Calculated properties

Compound; Symmetry; Case; Theory; Remark; Result; expt.
Cs2Rb2BeP2; R-3m, #166; -; r2SCAN; -; "a-axis lattice constant 5.891 Å; unit-cell edge length c 27.03 Å; density ρ 3.113 g/cm³; mean NN distance 2.903 Å; avg. NN distance (P) 1.989 Å"; -
ScSb3Se4Te2; Cm, #8; -; rVV10; -; formation energy from the elements -0.52 eV per atom; -
CaIrSn; P4/nmm, #129; -; PET-OMat-S (machine-learned potential); -; lowest zone-center optical phonon frequency (negative if imaginary) 80.75 cm^-1; -
CsLuSeTe; R3m, #160; -; r2SCAN; -; average electron effective mass 0.44 m₀; -
NbCo4Ga; F-43m, #216; -; PBEsol; -; "Poisson's ratio from the Hill-averaged bulk and shear moduli 0.331; polycrystalline P-wave velocity 6.249 km/s; aggregate shear-wave velocity VS 3.142 km/s; Debye temperature (elastic) 461.3 K"; -
CaAgSeCl; R-3m, #166; +3% biaxial strain in (0001), no Poisson relaxation; r²SCAN+D3(BJ); -; theoretical smallest direct gap 2.053 eV; -
KBa2AgBr6; R3, #146; -; r²SCAN+SOC; -; formation energy from the elements -2.05 eV per atom; -
MnRe3Ga4Si4; I4mm, #107; uniaxial [110] strain of -1.5%; r2SCAN; -; lowest zone-center optical phonon frequency (negative if imaginary) 108.5 cm^-1; -
HfFeNiSi2; I-4m2, #119; -; PBEsol; -; bulk modulus B0 199 GPa; -
LaCuSnS3; P21/m, #11; -; PBEsol; -; average nearest-neighbor distance at the 6-coordinate La site 2.846 Å; -
LiC2HO2; P-1, #2; uniaxial [100] strain of +1.5%; r2SCAN; -; "first-shell Li bond distance (max.) 1.992 Å; strain averaged over the two transverse directions -0.314 %"; -
Sr2HfO4; Pbam; -; HSE06+BSE; -; refractive index at 589 nm including excitonic effects 1.978; -
Cr2Mn; Cmcm, #63; -0.8% biaxial strain parallel to (010); MEAM (force field); without LO-TO splitting; highest optical phonon frequency at Γ 250 cm^-1; -
LaRh2Si2N; I4/mmm, #139; +3% biaxial strain parallel to (100); HISS; without LO-TO splitting; highest optical phonon frequency at Γ 898 cm^-1; -
AlB2-type VB2; P6/mmm; +1.5% uniaxial strain along [0001]; HSE06; without LO-TO splitting; highest optical phonon frequency at Γ 959 cm^-1; -
scandia; R-3c, #167; -; r2SCAN; -; "density ρ 3.923 g/cm³; mean NN distance 2.065 Å; a-axis lattice constant 5.333 Å; unit-cell edge length c 14.22 Å; mean Sc–neighbor distance (6 nearest neighbors) 2.129 Å"; Sc2O3 (Ia-3): density = 3.864 g/cm³ (powder, given as specific gravity)